Relaxed structures from a DFT study of these cases:
- the reaction YI2* + F* + HI(g) → YI3* + HF(g) at a top Y atom (originally bonded to 3 O and 3 F) on fluorinated bixbyite Y2O3(111), with 3.1 F per nm²
- the reaction YI3* → Y vacancy + YI3(g) at a top Y atom (originally bonded to 3 O and 3 F) on fluorinated bixbyite Y2O3(111), with 3.1 F per nm²
- the reaction Y* + 3 F* → Y vacancy + YF3(g) at a top Y atom (originally bonded to 3 O and 3 F) on fluorinated bixbyite Y2O3(111), with 3.1 F per nm²
- the reaction Y* + 3 F* + 3 HI(g) → Y vacancy + YI3(g) + 3 HF(g) at a top Y atom (originally bonded to 3 O and 3 F) on fluorinated bixbyite Y2O3(111), with 3.1 F per nm²
- the reaction YI2* + F* + SiI4(g) → YI3* + SiFI3(g) at a top Y atom (originally bonded to 3 O and 3 F) on fluorinated bixbyite Y2O3(111), with 3.1 F per nm²
- the reaction Y* + 3 F* + 3 SiI4(g) → Y vacancy + YI3(g) + 3 SiFI3(g) at a top Y atom (originally bonded to 3 O and 3 F) on fluorinated bixbyite Y2O3(111), with 3.1 F per nm²
- a top Y atom (originally bonded to 3 O and 3 F) carrying 2 I (the surface has 2 F fewer) on fluorinated bixbyite Y2O3(111), with 3.1 F per nm²
- a top Y atom (originally bonded to 3 O and 3 F) carrying 3 I (the surface has 3 F fewer) on fluorinated bixbyite Y2O3(111), with 3.1 F per nm²

They can include metastable forms and reference structures, such as a clean host or a free molecule. Learned potentials proposed many of the starting structures, and made any amorphous part.

A slab (9 F, 3 I, 66 O and 48 Y atoms), relaxed in r2SCAN+rVV10 with the first 43 atoms held:
126
Lattice="14.9658 0 0 -7.4829 12.9608 0 0 0 27.5" pbc="T T F"
F 4.047 0.017 6.001
F 12.923 3.493 6
F 5.474 9.456 6.006
F 0.049 6.609 6.212
F -1.782 9.61 6.212
F 1.732 9.696 6.212
O 3.622 6.319 6.573
O -3.82 6.661 6.574
O 0.197 12.935 6.573
O 10.936 0.109 6.799
O 9.258 3.16 6.781
O 2.113 3.43 6.799
O 5.593 3.358 6.781
O 7.597 6.435 6.781
O 9.4 9.412 6.8
Y -1.973 5.538 7.064
Y 3.67 8.479 7.064
Y -1.698 11.896 7.064
Y 3.773 2.04 7.223
Y 7.346 2.067 7.154
Y 11.31 2.242 7.223
Y 9.499 5.325 7.154
Y 5.602 5.561 7.154
Y 7.366 8.671 7.223
Y 0 8.637 7.348
Y 1.765 5.469 7.401
Y -3.626 8.694 7.401
Y 1.86 11.75 7.401
Y 0.272 2.369 7.498
Y -5.563 11.536 7.499
Y 5.291 12.004 7.497
O 1.866 0.789 7.745
O 13.347 1.215 7.743
O 7.237 10.947 7.746
O 5.519 0.789 8.097
O 11.52 4.381 8.097
O -0.263 4.499 8.07
O 5.409 7.783 8.095
O 3.713 10.479 8.072
O -3.451 10.934 8.072
O -1.658 7.551 8.281
O 1.77 7.746 8.28
O -0.112 10.617 8.281
O 7.579 2.313 9.289
O 5.698 5.237 9.289
O 9.171 5.403 9.289
O 11.046 1.932 9.464
O 3.635 2.424 9.465
O 7.766 8.597 9.464
O 2.036 5.152 9.615
O -4.038 8.617 9.616
O 1.999 12.145 9.616
O 0.247 2.13 9.726
O -5.759 11.677 9.727
O 5.511 12.105 9.725
Y 2.107 0.931 10.113
Y 13.104 1.354 10.112
Y 7.238 10.667 10.113
Y 5.629 1.341 10.181
Y 10.987 4.2 10.18
Y 5.831 7.411 10.18
Y 0.007 4.317 10.302
Y 7.482 4.317 10.321
Y -3.746 10.792 10.303
Y 3.737 10.804 10.302
Y 9.134 1.22 10.441
Y 3.974 4.436 10.441
Y 9.339 7.296 10.441
Y 1.875 7.295 10.513
Y -2.101 7.685 10.513
Y 0.225 10.933 10.513
O -0.226 6.469 10.887
O 1.991 9.526 10.888
O -1.766 9.917 10.888
O 4.02 0.022 10.978
O 12.934 3.466 10.977
O 5.494 9.464 10.978
O 7.191 0.051 11.154
O 11.322 6.198 11.154
O 3.933 6.703 11.153
O 5.796 3.235 11.352
O 9.263 3.399 11.352
O 7.388 6.32 11.352
O 13.222 0.858 12.424
O 1.618 1.076 12.424
O 7.608 11.016 12.424
O 9.51 0.852 12.531
O 0.269 4.082 12.522
O 3.468 4.293 12.531
O 9.469 7.806 12.532
O -4.08 10.682 12.522
O 3.81 11.148 12.522
O 1.624 7.478 12.817
O -1.817 7.811 12.817
O 0.192 10.624 12.818
Y -0.203 6.243 13.127
Y 2.174 9.66 13.128
Y -1.974 10.01 13.128
Y -1.832 3.211 13.194
Y 5.614 9.764 13.195
Y -3.784 12.937 13.196
Y 7.482 12.958 13.346
Y 3.645 6.422 13.389
Y -3.741 6.588 13.389
Y 0.095 12.902 13.389
Y 11.238 0.176 13.549
Y 2.019 3.136 13.55
Y 9.322 3.079 13.504
Y 5.49 3.343 13.505
Y 7.635 6.53 13.504
Y 9.191 9.64 13.55
O -2.083 5.229 13.797
O 3.992 8.538 13.798
O -1.911 12.145 13.798
O 7.345 2.18 13.88
O 9.402 5.267 13.88
O 5.7 5.505 13.879
O 3.868 1.998 13.992
O 11.299 2.347 13.991
O 7.281 8.607 13.992
F 1.925 5.275 14.502
F -3.873 8.653 14.501
F 1.949 11.985 14.501
I -0.114 2.305 15.667
I 5.541 11.705 15.667
I -5.427 11.903 15.668

A molecule (3 I and 1 Y atoms), relaxed in r2SCAN+rVV10:
4
pbc="F F F"
Y 0.001 -0.003 0.002
I 2.686 0.282 -0.755
I -1.81 -1.279 -1.716
I -0.876 1 2.469
